We ran RPBE + transition-state theory with r2SCAN vibrations on cobalt disilicide (Fm-3m) (0.2 at.% excess Co) (remark: the same calculation in r2SCAN missed its lab check on diffusion in compounds; the vibrations may not be converged with the k-points; a lower path may exist) and found that its log10 D_Co (cm²/s) at 100 °C, net transport, not tracer is -34.8, its log10 D_Co (cm²/s) at 300 °C, net transport, not tracer is -23.9 and its log10 D_Co (cm²/s) at 400 °C, net transport, not tracer is -20.9.